DFT results

When orthorhombic strontium calcium iron germanide SrCaFe4Ge4 (space group Cmmm) is calculated with PBEsol+SOC, the density of states within about 0.2 eV of the Fermi level is 1.042 states/eV per atom, the largest spin moment on one atom is 2.022 μB and the largest orbital moment on one atom, in size is 0.072 μB. We ran PBEsol on tetragonal CoPt2Ni intermetallic (space group P4/mmm) and found that its density of states within about 0.2 eV of the Fermi level is 1.251 states/eV per atom, its mean Fermi velocity is 3.170 10⁵ m/s, its spin polarisation near the Fermi level is -62.99 % and its largest spin moment on one atom is 1.915 μB. We ran HISS on Fe2Pt (space group Cmmm) (on the lattice of Fe2Co) and found that its density of states within about 0.2 eV of the Fermi level is 0.247 states/eV per atom, its spin polarisation near the Fermi level is -14.59 % and its largest spin moment on one atom is 3.281 μB. When tetragonal TaW3 intermetallic (space group P4/mmm) is calculated with HISS, the density of states within about 0.2 eV of the Fermi level is 0.271 states/eV per atom and the mean Fermi velocity is 8.791 10⁵ m/s. We ran M06-SX on PtAl3 (space group P-3m1) and found that its density of states within about 0.2 eV of the Fermi level is 0.222 states/eV per atom and its mean Fermi velocity is 9.123 10⁵ m/s. We ran LDA (VWN) on hexagonal barium gold germanide BaAuGe (space group P-6m2) and found that its density of states within about 0.2 eV of the Fermi level is 0.866 states/eV per atom and its mean Fermi velocity is 3.363 10⁵ m/s. We ran HSE06 on FeRh2In (space group P4/mmm) and found that its density of states within about 0.2 eV of the Fermi level is 0.164 states/eV per atom, its spin polarisation near the Fermi level is 54.23 % and its largest spin moment on one atom is 3.746 μB. When trigonal Ga2Al2N3P (space group P3m1) (+0.8% biaxial strain in the (0001) plane) is calculated with rev-vdW-DF2, the density of states within about 0.2 eV of the Fermi level is 0.048 states/eV per atom, the energy relative to the unstrained cell is 1.620 meV/atom and the mean in-plane stress, positive in tension is 2.397 GPa. When tetragonal Ge3Si2C (space group I-4m2) (-0.5% biaxial strain in the (001) plane) is calculated with GFN1-xTB (tight binding), the density of states within about 0.2 eV of the Fermi level is 0.051 states/eV per atom, the energy relative to the unstrained cell is 0.472 meV/atom and the mean in-plane stress, positive in tension is -0.727 GPa. We ran r2SCAN+SOC on orthorhombic RuIr3 intermetallic (space group Cmmm) and found that its density of states within about 0.2 eV of the Fermi level is 0.863 states/eV per atom and its mean Fermi velocity is 6.599 10⁵ m/s. When cubic Pt7Cu intermetallic (space group Fm-3m) is calculated with MS2, the density of states within about 0.2 eV of the Fermi level is 1.190 states/eV per atom. When tetragonal LaCuIn3 intermetallic (space group I4mm) is calculated with WC, the density of states within about 0.2 eV of the Fermi level is 0.345 states/eV per atom.